Simulation summary

Formula & System & Functional & Remark & Result \\
\hline
C40 VSi2(0001) / 7 atomic planes of N-terminated rock-salt TiN(111) / C40 VSi2(0001) junction & bottom-up layer order, 3:7:3 surface meshes in the common cell, largest strain 0.6%, in-plane misorientation of close-packed rows 18° between layers 1 and 2 and 18° between layers 2 and 3 & LDA + Landauer transport & the same calculation in r2SCAN missed its lab check on sharp joins of pure metals; an idealized interface; its magnetic state is unsure; a lower structure may exist & Sharvin-corrected specific resistance 5.27 fΩ m²; mean reflection coefficient for electrons 69.6 %; Landauer conductance per unit area 0.1320 ×10¹⁵ S/m² \\
fcc Ir(111) / 6 atomic planes of Ta-terminated anti-CdI2-type Ta2N(0001) / fcc Ir(111) junction & stacking sequence from the bottom, 9:7:9 surface-cell match, coherency strain at most 0.2%, relative azimuthal rotation of close-packed rows between neighbours 19° then 19°, untwinned leads of identical orientation & LAK + Landauer transport & the same calculation in r2SCAN missed its lab check on sharp joins of pure metals; an idealized interface & Sharvin-corrected specific resistance 1.33 fΩ m²; mean reflection coefficient for electrons 71.2 %; Landauer conductance per unit area 0.5370 ×10¹⁵ S/m² \\
hcp Ru(0001) / D019 Al3Y(0001) junction & stacking from bottom to top, 16:3 coincidence cell, strain ≤ 0.4%, close-packed rows rotated by 30° from one crystal to the next & LAK + Landauer transport & the same calculation in r2SCAN missed its lab check on sharp joins of pure metals; an idealized interface & Sharvin-corrected specific resistance 1.73 fΩ m²; mean electron reflection probability for incidence from the lower Ru 79.3 %; ⟨R⟩ from the top Al₃Y side 39.6 %; Landauer conductance per unit area 0.3440 ×10¹⁵ S/m² \\
sigma 9 asymmetric [1-10] tilt boundary between the (5 5 11) and (1 1 13) faces of two fcc Al grains & - & LAK + Landauer transport & the same calculation in r2SCAN missed its lab check; may depend on the cell's size & Sharvin-corrected specific resistance 0.336 fΩ m²; 1 − T̄ for electrons incident from the (5 5 11) grain (T̄ = mean transmission probability) 31.5 %; 1 − T̄ for electrons incident from the (1 1 13) grain (T̄ = mean transmission probability) 33.0 %; Landauer conductance per unit area 0.9600 ×10¹⁵ S/m² \\
junction of two bcc W(110) electrodes separated by B at 7 atoms per nm² & written bottom/top, parallel close-packed rows & LAK + Landauer transport & the same calculation in r2SCAN missed its lab check on sharp joins of pure metals; an idealized interface & Sharvin-corrected specific resistance 0.511 fΩ m²; mean reflection coefficient for electrons 26.3 %; Landauer conductance per unit area 0.5155 ×10¹⁵ S/m² \\
junction of two bcc Mo(110) electrodes separated by O at 55.2 atoms per nm² & written bottom/top, parallel close-packed rows & LDA + Landauer transport & the same calculation in r2SCAN missed its lab check on sharp joins of pure metals; an idealized interface; a lower structure may exist & Sharvin-corrected specific resistance 8.81 fΩ m²; mean reflection coefficient for electrons 91.4 %; Landauer conductance per unit area 0.1038 ×10¹⁵ S/m² \\
bcc Mo(110) / Al4-terminated Pnma Al3Ni(011) junction & stacking from bottom to top, 8:1 coincidence cell, strain ≤ 2.2%, close-packed rows rotated by 12° from one crystal to the next & PBEsol + Landauer transport & the same calculation in r2SCAN missed its lab check on sharp joins of pure metals; an idealized interface & Sharvin-corrected specific resistance 3.30 fΩ m²; mean electron reflection probability for incidence from the lower Mo 82.0 %; ⟨R⟩ from the top Al₃Ni side 58.3 %; Landauer conductance per unit area 0.2126 ×10¹⁵ S/m² \\
(211) twin GB in NiSi (MnP prototype) & - & PBEsol + Landauer transport & the same calculation in r2SCAN missed its lab check on pure metals' clean boundaries & Sharvin-corrected specific resistance 1.44 fΩ m²; mean reflection coefficient for electrons 47.7 %; Landauer conductance per unit area 0.3313 ×10¹⁵ S/m² \\